Simulation summary

When Sb incorporated on the Al sublattice in alpha-AlF$_3$ (R-3c, rhombohedral) is calculated with G0W0@r²SCAN + r²SCAN relaxation energies (remark: an unsure finite-size correction; the host's gap may be too narrow; not converged with the cell's size; not checked against measurements), the (+2/+1) defect level above the top of the valence band is 5.69 eV.
When the reaction hfac* + HI* → Hhfac* + I* on Ru(0001) (Hhfac: hexafluoroacetylacetone (enol), hfac: hexafluoroacetylacetonate) is calculated with harmonic transition-state theory on optB88-vdW//rev-vdW-DF2 (remark: the same calculation in rev-vdW-DF2 missed its lab check on barriers), the log10 of the backward rate constant in site⁻¹ s⁻¹ at 300 °C and unit coverages is -1.1.
We ran r2SCAN on interstitial O in amorphous InGaZnO4 (cooled at 3 K/ps) (at a site where it rests at charge 0 as a peroxide ion, with O bonded to Ga at 2.04 Å, Zn at 2.13 Å, In at 2.27 Å, and O bonded to In at 2.16 Å, In at 2.20 Å) (remark: a learned potential made the glass; not checked against measurements, and a related check on crystals missed; one site in one model; includes a lasting rearrangement of the glass) and found that its (0/-2) defect level above the top of the valence band is 0.72 eV.
When the reaction OH(surface) + HCl(g) → Cl(surface) + H2O(g) on hydroxylated α-Al$_2$O$_3$(0001) with 15.3 × 10¹⁴ bridging OH cm⁻², after replacing 10.2 × 10¹⁴ OH cm⁻² by Cl (1.37 nm² cell) is calculated with r²SCAN+rVV10 (remark: not checked against measurements; a rebuilt layer, which a real surface needn't reach), the average ΔE of reaction over the coverage range from zero to the present coverage is 0.45 eV and the interval-averaged reaction energy (coverage from 5.1/nm² to the current coverage) is 0.53 eV.
When the band of the Si-Cl stretch of Cl bonded to Si (mixed with the motion of the slab's own bonds; one mode per cell) at the reacting site before the step Cl* + H* → HCl(g) (at neighbouring atoms of two dimers in one row (Si-Cl and Ge-H)) on otherwise bare Si(001)-2×1 (2.4 nm² cell) is calculated with r²SCAN+rVV10 (remark: not checked against measurements; this method's intensities are noisy on Si and Ge, and weak ones by twofold or more), the infrared intensity per cell for polarization perpendicular to the surface is 26 km/mol.
When Fe on Ti's site in anatase TiO2 (I41/amd) (charge +2, spin 2, about Cs symmetry, nucleus: O with 1 Fe at 1.86 Å and 2 Ti at 1.99 to 2.01 Å, 1.86 Å from the atom with the most spin) is calculated with DD-PBE0 on HSE06 geometries (remark: a lower, rearranged state exists), the ¹⁷O isotropic hyperfine coupling constant is -2.60 MHz, the ¹⁷O anisotropic HFCC A$_{aniso}$ (A∥ = A$_{iso}$ + 2A_aniso) is -4.92 MHz, the nuclear quadrupole coupling constant of ¹⁷O is -4.20 MHz and the net unpaired spin inside the atomic Voronoi polyhedron is 0.060 electrons.
We ran r2SCAN on Re at the Σ11 (113)[1-10] symmetric tilt grain boundary in bcc Mo (substituting on the most compressed Mo site, one solute atom per 0.99 nm²) (remark: this method missed its lab check) and found that its segregation energy from substitutional solution in bulk molybdenum (negative when the solute is bound) is -0.47 eV.
We ran B2GP-PLYP-D3(BJ)//ωB97X-D3(BJ) on the gas-phase dissociative electron attachment e⁻ + GeCl3(SMe) → GeCl3⁻ + SMe (remark: not checked against measurements) and found that its thermochemical threshold at 0 K is -0.73 eV.
We ran PBEsol on the band of the O-H stretch of weakly hydrogen-bonded OH bonded to Si (the higher in wavenumber of 2 such; one mode per cell) at the reacting site before the step O-HfCl3* + NH3 → O-HfCl2(NH2)* + HCl (earlier: HfCl4 binds at O-H and loses Cl as HCl) on Q³ α-cristobalite SiO$_2$(101) surface (4.9 SiOH nm⁻²) (1.6 nm² cell) (remark: not checked against measurements; rough, from few k-points) and found that its in-plane IR intensity per cell (x + y) is 450 km/mol.
We ran rev-vdW-DF2//r²SCAN+rVV10 on the reaction [C2H3O2]* + MoO2(acac)2 → acac* + [C2H3O2]MoO2(acac) (MoO2(acac)2 = bis(acetylacetonato)dioxomolybdenum) at a full inhibitor layer of acetic acid (bound by AcOH + NH2* → C2H3O2* + NH3; 4.3 per nm²) on amorphous Si$_3$N$_4$ with 4.3 NH$_2$ and 4.3 NH per 100 Å² of surface (1.16 nm² cell) (remark: not checked against measurements; a higher saddle may lie on the way; from a constrained structure, not a true saddle; its edge-sharing tetrahedra may be unusually reactive; one patch of a glass that a learned potential made; the slab has a lower form) and found that its transition-state level, with the zero of energy at the separated reactants is 2.15 eV and its activation barrier from the adsorbed state is 3.02 eV.
When the reaction tmm* → CH2C(CH)CH2* + H* on Mo/N-terminated β-Mo2N(001) (tmm: trimethylenemethane) is calculated with rev-vdW-DF2 (remark: this method missed its lab check; the program warned about an electronic state), the activation energy (E$_a$) relative to the adsorbed reactant state is 0.61 eV.
We ran binary-encounter-Bethe (BEB) theory on Hartree-Fock orbitals with an ωB97M-V threshold on gaseous TiEtCl2 (name: dichloro(ethyl)titanium) (remark: not checked against measurements; Hartree-Fock's electronic state may differ from DFT's) and found that its total electron ionization cross section at 50 eV is 14.0 Å², its total electron ionization cross section at 70 eV is 14.8 Å², its total electron ionization cross section at 100 eV is 14.4 Å², its total electron ionization cross section at 200 eV is 11.4 Å², its total electron ionization cross section at 500 eV is 6.66 Å² and its total electron ionization cross section at 1000 eV is 4.03 Å².
We ran r²SCAN+rVV10//rev-vdW-DF2 on an adlayer of RhCp on Rh(211) (1.07 nm² cell) (remark: not checked against measurements; the slab's lower magnetic state isn't used) and found that its average formation energy per adsorbate at a coverage of 0.9 nm⁻², relative to bulk Rh and gas-phase CH$_4$ and H$_2$ is 4.52 eV, its average formation energy per adsorbate at a coverage of 1.9 nm⁻², relative to bulk Rh and gas-phase CH$_4$ and H$_2$ is 4.54 eV, its average formation energy per adsorbate at a coverage of 2.8 nm⁻², relative to bulk Rh and gas-phase CH$_4$ and H$_2$ is 4.67 eV and its average formation energy per adsorbate at a coverage of 3.7 nm⁻², relative to bulk Rh and gas-phase CH$_4$ and H$_2$ is 4.97 eV.
When the reaction Si3H8* → SiH3SiH2* + SiH3* on Si-terminated CoSi2(111) is calculated with RPBE//rev-vdW-DF2 (remark: an adsorbed state has a lower form, perhaps behind a barrier; the reactant is unbound in this method, so this means little), the activation energy (E$_a$) relative to the adsorbed reactant state is 0.97 eV.
When the surface reaction Al(CH$_3$CH(CH$_2$)CH$_3$)Br$_2$(ads) → Al(CH$_3$CH(CH$_2$)CH$_3$)Br(ads) + Br(ads) on Al$_3$Sc(111) with Al/Sc termination is calculated with rev-vdW-DF2, the d$_{TS}$(Al-Br), breaking bond is 3.25 Å, the absolute value of the transition-state imaginary frequency, frozen slab is 29 cm^-1, the Bader charge on the adsorbate in the transition state (net) is -0.99 e and the zero-point energy correction to the forward activation energy is 0.00 eV.
We ran PBEsol on r²SCAN geometries on an Ti atom dissolved interstitially in amorphous Ru$_{37}$Ta$_{37}$N$_{26}$ (relaxed from the largest voids, mean over sites) (remark: the same calculation in r2SCAN missed its lab check; a learned potential made the glass; single hops understate the barrier to diffusion) and found that its energy barrier of the most facile single hop is 1.71 eV and its E$_{sol}$(TS) of the lowest-barrier hop, ref. bulk Ti is 0.62 eV.
When gas-phase fragmentation of the YH$_2$(NH$_2$)⁻ anion to H⁻ and neutral YH(NH$_2$) is calculated with ωB97M-V//ωB97X-D3(BJ) (remark: not checked against measurements), the dissociation energy (T = 0 K) is 2.85 eV.
We ran HSE06 ΔSCF on r²SCAN+rVV10 geometries on a surface Zn atom (bonded to 3 O, and to O of the adsorbate; 1.3 Å below the adsorbate-free surface's top heavy atom; Zn-O 1.96 to 1.98 Å, Zn-adsorbate O 2.06 Å) beside intact adsorbed acetic acid on hydroxylated (0001) slab of wurtzite ZnO (bridging OH: 5.6 nm⁻²) (coverage 0.92 per nm²) (remark: the slab has an unscreened polarization field; the slab's own field lowers the top's lines by roughly 0.2 eV against the substrate's; its calibration, in a metal, may not carry over; at best metastable, as a reacted form is lower; a bond of the surface opens) and found that its Zn 2p3/2 BE (vs. E$_{vac}$ of the adsorbate-free surface, one-point calibration to experiment) is 1024.51 eV.
When an In atom (with a share of the trapped electrons; neighbours O at 2.23, 2.36 and 2.37 Å; nearest metal Ga at 3.01 Å; 3.85 Å from the defect) at interstitial H (charge -1; as a hydroxyl; nearest metals Ga at 2.4 Å, Ga at 2.5 Å, Ga at 2.5 Å, Ga at 2.7 Å and In at 3.3 Å) in amorphous In-Ga-Zn oxide (In:Ga:Zn = 1:3:2) is calculated with LAK ΔSCF on r²SCAN geometries (remark: not checked against measurements; a learned potential made the glass; it may ionize in a larger cell; metals trap two of the electrons, and in HSE06 such forms are almost never as stable as charge +1; without the cell's charged background, about 0.2 eV higher per unit of positive charge), the In 3d chemical shift in binding energy, referenced to the average of all In sites in the defect-free film is -0.76 eV.
We ran HSE06 on r²SCAN+rVV10 geometries on B_Ga complexed with Sc_Ga at the (10-10) wall between 180° domains in wurtzite-structured GaN (the zigzag inversion boundary IDB*, charge 0, defect at (0.333, 0.667, 0) and (-0.667, -0.333, 0) of the non-polar parent's cell, one defect per 99 Å² of wall) (remark: not checked against measurements) and found that its defect binding energy at the domain wall, where positive values favour binding is 0.270 eV and its absolute value of the defect energy difference between the two domains is 0.000 eV.
We ran PBE0-D3(BJ)//ωB97X-D3(BJ) on the gas-phase dissociation PMe2(NEt2) → PMe2 + NEt2 (remark: not checked against measurements) and found that its 0 K bond dissociation energy is 2.76 eV.
We ran B2GP-PLYP-D3(BJ)//ωB97X-D3(BJ) on gaseous W(vinyl)F5 (name: pentafluoro(vinyl)tungsten) (remark: not checked against measurements) and found that its IE_v is 11.03 eV, its AIE (cation rearranges) is 9.50 eV, its electron affinity at the fixed neutral geometry is 2.41 eV, its adiabatic electron affinity (EA_a) is 2.90 eV and its anion vertical detachment energy is 3.25 eV.
When a N–Si defect pair (N$_{\mathrm{O}}$–Si$_{\mathrm{Hf}}$) in m-HfO$_2$ (charge 0, spin 1/2, on the O site with 4 Hf at a mean 2.20 Å, about C1 symmetry, nucleus: O with 3 Hf at 2.04 to 2.12 Å, 3.16 Å from the atom with the most spin) is calculated with PBEsol on HSE06 geometries (remark: this charge is never the stable one), the ¹⁷O isotropic hyperfine coupling constant is -1.91 MHz, the ¹⁷O anisotropic HFCC A$_{aniso}$ (A∥ = A$_{iso}$ + 2A_aniso) is -2.54 MHz, the nuclear quadrupole coupling constant of ¹⁷O is -0.58 MHz and the net unpaired spin inside the atomic Voronoi polyhedron is 0.017 electrons.
When a substrate-free layer, 1.07 nm thick, parallel to the (111) plane of AlNi (Pm-3m, cubic) (13 atomic layers, both faces Al-terminated, with 7.1 F atoms/nm² adsorbed in an ordered layer on the top face) is calculated with PBEsol on rescaled r²SCAN geometries (remark: not checked against measurements), the E$_{ads}$ per F atom (vs. ½ F$_2$, negative = exothermic, ZPE excluded) is -4.20 eV.